Calculated properties

r2SCAN predicts that the (11-20) surface of BaSr2Mg2In2 intermetallic (R-3m) (7.8 Å thick film) has an E_vac − E_F of 2.98 eV. HISS+SOC gives a (100) film of SrPdAuAs2 (about 9 Å thick (on the ordered crystal's own axes)) an E_vac − E_F of 4.20 eV. r2SCAN predicts that the (1 1 0) surface of Ru2AlSi (ruthenium aluminum silicide) (P4/mmm) (6.2 Å thick film) has an E_vac − E_F of 4.75 eV. LDA predicts that the (10-10) surface of MgHf2Ni4Al intermetallic (P-3m1) (7.1 Å thick film) has an E_vac − E_F of 3.78 eV. PBEsol predicts that the (100) surface of CaScAuTe3 (P21/m) (7.8 Å film) (remark: doubtful) has an E_vac − E_F of 4.49 eV. HSE06 predicts that a neutral vacant Se site (Va_{Se}) (4-fold site) in a sheet of hafnium triselenide (supercell of 32 atoms) (remark: doubtful) has an E_vac − E_F of 5.42 eV. PBEsol predicts that the (0001) surface of TaSn2 intermetallic (P6_222) (9.8 Å thick film) has an E_vac − E_F of 4.30 eV. PBEsol gives the (0 0 1) surface of MoNi2 intermetallic (I4/mmm) (21.5 Å thick film) an E_vac − E_F of 4.34 eV. r2SCAN+SOC predicts that the (1 1 0) surface of AgSn4Se5 (silver tin selenide) (I4/m) (13.0 Å thick film) has an E_vac − E_F of 4.64 eV. r2SCAN gives the (0 0 1) surface of Ti6CoCu5 intermetallic (C2/m) (12.6 Å thick film) (remark: doubtful) an E_vac − E_F of 4.06 eV. HSE06 predicts that the (010) surface of Cu6Zn5Al (Cmmm) (18.9 Å film) has an E_vac − E_F of 4.76 eV. r2SCAN predicts that a slab model of the (10-11) surface of Ir3Sn4 intermetallic (film thickness ~7 Å) has an E_vac − E_F of 4.40 eV. PBEsol predicts that a slab model of the (010) surface of AgIn5 intermetallic (about 13 Å thick, with gallium in place of the outermost indium) has an E_vac − E_F of 4.46 eV. r2SCAN+rVV10 gives the (0 1 0) surface of LaCoC2 (lanthanum cobalt carbide) (Amm2) (11.3 Å thick film) an E_vac − E_F of 3.21 eV. r2SCAN predicts that an ordered InP0.2As0.8(1 0 0) slab (I4/mmm) (7.9 Å thick film) has an E_vac − E_F of 4.87 eV. PBEsol gives the (010) surface of Nb5Te (Cmmm) (6.9 Å film) an E_vac − E_F of 4.91 eV. PBEsol gives the (0001) surface of In2Te (indium telluride) (P-3m1) (11.0 Å thick film) an E_vac − E_F of 3.71 eV. PBEsol gives a (110) film of Y3Zn2Ga (about 8 Å thick, with In for the outermost Ga) an E_vac − E_F of 3.77 eV. HSE06 predicts that a slab model of the (100) surface of Ti2RuSi2 (titanium ruthenium silicide) (≈9-Å-thick layer with the outermost Ti substituted by Hf, indices in the ordered crystal's lattice basis) has an E_vac − E_F of 4.06 eV. PBEsol predicts that an ordered Sr2.5Ca0.5Zn2(1 1 0) slab (P4/mmm) (10.9 Å thick film) has an E_vac − E_F of 2.75 eV. r2SCAN predicts that the (010) surface of ZrTi5C6 (C2/m) (13.9 Å film) has an E_vac − E_F of 4.08 eV. PBEsol predicts that the (100) surface of Nb6WRh (I4/mmm) (4.6 Å film) has an E_vac − E_F of 4.40 eV. vdW-DF-cx predicts that the (0 0 1) surface of Ti5Co6Cu intermetallic (Immm) (18.1 Å thick film) has an E_vac − E_F of 3.96 eV. vdW-DF3-opt1 gives the (110) surface of RuRhAlSi (F-43m) (4.2 Å film) an E_vac − E_F of 5.03 eV. LDA predicts that a slab model of the (11-20) surface of RuAgCu2 intermetallic (about 8 Å thick, with rhodium in place of the outermost silver) has an E_vac − E_F of 4.72 eV. mBEEF gives the (1 0 0) surface of NbRhAs2 (niobium rhodium arsenide) (Pnma) (8.5 Å thick film) an E_vac − E_F of 4.77 eV. r2SCAN+SOC predicts that the (1 1 0) surface of Cs2TaBr6 (cesium tantalum bromide) (Fm-3m) (7.5 Å thick film) has an E_vac − E_F of 3.81 eV. r2SCAN gives the (1 0 0) surface of YCu4As2 (yttrium copper arsenide) (P4_2/mnm) (7.3 Å thick film) an E_vac − E_F of 4.59 eV. r2SCAN gives the (10-10) surface of Rh2Ga2Ge (rhodium gallium germanide) (P-3m1) (7.2 Å thick film) an E_vac − E_F of 4.61 eV. r2SCAN+SOC gives the (11-20) surface of WCuAl intermetallic (P3_112) (8.8 Å thick film) an E_vac − E_F of 4.45 eV. MGGAC gives the (10-11) surface of Ta2Mo5 intermetallic (R-3m) (3.8 Å thick film) an E_vac − E_F of 4.14 eV. r2SCAN gives the (1 0 0) surface of Y2InSn2 intermetallic (P4/mbm) (11.6 Å thick film) an E_vac − E_F of 3.36 eV.